{"formula": "O vacancy plus H close to the interface between orthorhombic-phase Hf0.5Zr0.5O2(100) and amorphous SiO2", "case": "3.0 Å into the orthorhombic Hf0.5Zr0.5O2 from interface 1", "xc": "HSE06", "remark": "one site in one model; this method missed its lab check", "isotropic Zr-91 hyperfine coupling of the atom with the most spin (charge state 0) [MHz]": 85.2}
{"formula": "adsorbate-free α-Al2O3(0001)", "case": "band of the Al-N stretch of N bonded to Al and two C (mixed with the motion of the slab's own bonds; symmetric N-C stretch of CH3 bonded to N; one mode per cell) at the reacting site after the step SiMe2(NMe2)2 → SiMe2(NMe2)* + NMe2*, 1.4 nm² cell", "xc": "r²SCAN+rVV10", "remark": "other bonds also changed, which the equation doesn't show; the product may have lower forms; less sure, as it couples to atoms that were held", "share of the named motion in the band [%]": 56}
{"formula": "the reaction Mo(CH2CHCH2)Cp(CO)2* → Mo(CH2CHCH2)(CO)2* + (Cp)* on Mo(110) precovered with 1.1 (Cp) per nm²", "case": "1.75 nm² cell", "xc": "rev-vdW-DF2", "remark": "this method missed its lab check on clean surfaces' barriers; the saddle has no imaginary mode on a rigid slab; a lower path may have been missed; DFT didn't follow the whole path", "energy of the transition state relative to the gas-phase reactant [eV]": -3.17}
{"formula": "decomposition of surface-bound CH3CH2I to surface-bound CH3CHI and H on Ru(0001) with 4.9 coadsorbed I atoms per nm²", "case": "1.02 nm² cell", "xc": "r²SCAN+rVV10//rev-vdW-DF2", "remark": "the same calculation in rev-vdW-DF2 missed its lab check on clean surfaces' barriers", "activation barrier from the adsorbed reactant [eV]": 1.02, "reverse activation barrier from the separately adsorbed products [eV]": 0.67}
{"formula": "W at the Σ19 (331)[1-10] symmetric tilt grain boundary in fcc Cu", "case": "substituting on the most compressed Cu site, one solute atom per 1.11 nm²", "xc": "r²SCAN", "remark": "this method missed its lab check", "segregation energy from a substitutional site in bulk Cu (negative if bound) [eV]": 0.07}
{"formula": "gaseous Si(GeH3)F3", "case": "name: trifluoro(germyl)silane", "xc": "binary-encounter-Bethe (BEB) theory on Hartree-Fock orbitals with an ωB97M-V threshold", "remark": "this method missed its lab check", "peak total electron-impact ionization cross section [Å²]": 8.76}
{"formula": "TS of the protolysis InCl3(g) + CH3SH(g) → In(CH3S)Cl2(g) + HCl(g)", "case": "singlet path", "xc": "ωB97X-D3(BJ)", "In-Cl distance (breaking bond) [Å]": 2.65, "In-Cl Mayer bond order (breaking bond)": 0.43, "H-S distance (breaking bond) [Å]": 1.85, "H-S Mayer bond order (breaking bond)": 0.30, "In-S distance (forming bond) [Å]": 2.42, "In-S Mayer bond order (forming bond)": 0.83}
{"formula": "reaction HBr* → Br* + H* on Al-terminated Al3Ta(110) precovered with 7.2 Br per nm²", "case": "1.4 nm² cell", "xc": "harmonic transition-state theory on rev-vdW-DF2", "remark": "this method missed its lab check on clean surfaces' barriers; the layer has a lower arrangement that the search missed; the surface itself rearranges; may include a further rebuilding of the surface; any barrier to entering the layer is left out; the saddle is mainly another motion than the bond's breaking", "log10 of the reaction probability per collision from the gas (300 °C, if the layer doesn't block it)": -3.2}
{"formula": "BPSG (Si28B6P4O75 model, Si:B:P = 14:3:2)", "case": "reaction B-O + HBr → B-Br + H-O of one molecule with one B-O bond, at one 1.38 Å bond picked as typical, with the attacked B bonded to 3 O, and the leaving O to 1 B and 1 P at an angle of 142° to the bond", "xc": "PBE0-D3(BJ) on r²SCAN+rVV10 geometries", "remark": "not checked against measurements; the glass is a bond-switching model", "energy of the molecule beside the bond before it reacts (relative to the free gas and the empty glass) [eV]": -0.02}
{"formula": "Si0.5Ge0.5(100)-(2×1):H, one H per dimer atom, with an Cl areal density of 3.3 nm⁻² replacing H", "case": "recoil ejection of SiCl from the surface, kick along the outward normal to the group SiCl as a whole, which has 2 Si-Si and 1 Si-Ge bonds to the surface and whose Si lies 2.00 Å below the highest atom, 1.22 nm² cell at 0 K", "xc": "r²SCAN", "remark": "Bader's method divides the host's own bonds unreliably", "Bader charge of the kicked Si (before the kick) [e]": 0.69, "mean Bader charge of the Ge bonded to it (before the kick) [e]": 0.14, "mean Bader charge of the Si bonded to it (before the kick) [e]": 0.24}
{"formula": "MoC", "sg": "P-6m2", "case": "vacancy-mediated Ni diffusion, on C's site, paired with a vacancy of C", "xc": "HSE06 on r²SCAN geometries", "remark": "not checked against measurements; a hybrid on so coarse a k-mesh is unreliable in a metal; activation energies built on it missed their lab check", "migration barrier (within the (001) plane) [eV]": 1.92}
{"formula": "non-crystalline In2O3", "case": "In atom (bonded to 6 O at 2.11 to 2.35 Å) (the lower in coupling of 2 such), defect-free, quenched sample 5", "xc": "r²SCAN", "remark": "such values missed their lab check, which had only other elements; a learned potential made the glass", "quadrupole coupling C_Q of ¹¹⁵In [MHz]": -126, "field-gradient asymmetry η": 0.67}